First-principles data

Crystal & Space group & Case & Theory & Remark & Result \\
\hline
Rb2GdScO4 & P2/m, monoclinic & - & r²SCAN+rVV10 & - & rigidity modulus 57 GPa; Young modulus 143 GPa \\
HgZrO3 & R-3c, rhombohedral & - & r²SCAN & - & rigidity modulus 70 GPa; Young modulus 185 GPa \\
KIn3Cl4 & R3m, rhombohedral & - & G₀W₀@r²SCAN (with r²SCAN's spin-orbit coupling added) & - & calculated G0W0+SOC direct band gap 2.85 eV; calculated energy of the minimum direct gap above Eg in G₀W₀ with SO coupling 0.00 eV \\
MgSb2Te4 & Fd-3m & - & r²SCAN+rVV10 & - & rigidity modulus 11 GPa; Young modulus 31 GPa \\
NaSr4GdAg6(AsO4)6 & P1, triclinic & - & r²SCAN & - & rigidity modulus 28 GPa; Young modulus 74 GPa \\
Sc2Zr4GeSe12 & C2/m, monoclinic & - & r²SCAN & - & bulk modulus B0 34 GPa \\
Al13O9 & Pmc21, orthorhombic & - & r²SCAN+rVV10 & - & bulk modulus B0 74 GPa \\
Li9Rh5 & I-4 & - & the learned potential PET-MAD, at its own relaxed structure and not DFT's & - & V0 (MLIP-relaxed structure) 16.57 Å³/atom; ML-potential energy of formation for structures optimised with the same potential 0.125 eV per atom; ML-potential decomposition energy (negative if stable, all structures relaxed with the same potential) 270 meV per atom \\
CsK4SbTe & P4/mmm & - & HSE06+D3 & - & total magnetic moment per atom 0.00 Bohr magnetons per atom \\
Mg2Rh3Sb2 & R3m, rhombohedral & - & r²SCAN+rVV10 & - & total magnetic moment per atom 0.00 Bohr magnetons per atom \\
Ti2W7N10 & P4/mmm, tetragonal & - & r²SCAN & - & cell volume per atom 11.0 Å³/atom \\
Ti8N7 & P4332, cubic & - & GGA-PBEsol & - & rigidity modulus 171 GPa; Young modulus 421 GPa \\
ScVO4 & Cmcm & ion: H, by: interstitial, directions: 1 & r²SCAN (on a learned potential's structures, which DFT didn't relax again where its forces were small, with any size correction from that potential's own relaxations) & - & interstitial H migration barrier along the lowest-energy path 0.12 eV \\
Ra4BaO5 & R-3m, rhombohedral & - & r²SCAN+rVV10 & - & bulk modulus B0 72 GPa \\
Sc2TeSe2 & C2 & - & r²SCAN+rVV10 & - & calculated band gap 0.48 eV \\
KBaHgSeSF(102) & Pmmn, orthorhombic & - & r²SCAN+rVV10 & - & specific surface energy 0.36 J/m² \\
NaCo3O6 & C2/m, monoclinic & - & r²SCAN+U+rVV10 & - & cell volume per atom 11.1 Å³/atom \\
Sc2MgSb2Te & Immm & - & r²SCAN & - & bulk modulus B0 60 GPa \\
Gd2Ge2O7 (gadolinium pyrogermanate) & Fd-3m, cubic & - & r²SCAN & - & rigidity modulus 116 GPa; Young modulus 295 GPa \\
Cu3VO4 (copper(I) vanadate) & I-42m, tetragonal & - & PBE0 & - & E_f -1.29 eV per atom \\
ZnInAlSnN4 & Pc, monoclinic & - & QSGW with the vertex & - & vertex-corrected QSGW band gap 2.71 eV; Eg^dir (QSGW + vertex) 2.71 eV \\
SrNdGaO4 & Pna21, orthorhombic & - & rev-vdW-DF2 & 4f moments left out & total magnetic moment per atom 0.00 Bohr magnetons per atom \\
Th2O3Te & P4/nmm & (001) surface & r²SCAN+rVV10 & - & ionization potential (IP) 6.03 eV \\
Sr2Nb2O7 & Cmc21 & neutral O vacancy, O-rich & r²SCAN & - & defect formation enthalpy ΔHf 5.82 eV \\
InGaS3 & P3c1, trigonal & - & r²SCAN+rVV10 & - & density ρ 4.09 g/cm3; energy relative to the most stable decomposition products 34 meV per atom; E_coh per atom 3.75 eV per atom \\
Ti2FeHg2 & I4/mmm, tetragonal & - & r²SCAN & - & bulk modulus B0 105 GPa \\
CuInSiS4 & I-4, tetragonal & - & HSE & - & calculated smallest direct band-gap energy Eg,dir 2.80 eV; calculated band gap with SOC 2.72 eV \\
CuAlTe2 (copper aluminum ditelluride) & P-42m, tetragonal & - & r²SCAN+rVV10 & - & cell volume per atom 26.4 Å³/atom \\
W2Se3S(0001) & P63/mmc, hexagonal & - & r²SCAN & - & ionization potential (IP) 5.33 eV \\
Mn3InC & Pm-3m, cubic & - & r²SCAN & - & E_f -0.11 eV per atom \\
RbLi3(O2)2 & C2/m & - & r²SCAN & - & bulk modulus B0 28 GPa \\
Mn3FeCo4 & R-3m, rhombohedral & - & r²SCAN & - & vF (rms) 2.58 10⁵ m/s; a-axis plasma frequency 3.14 eV; plasma frequency ωp along b 3.14 eV; c-axis plasma frequency 3.10 eV \\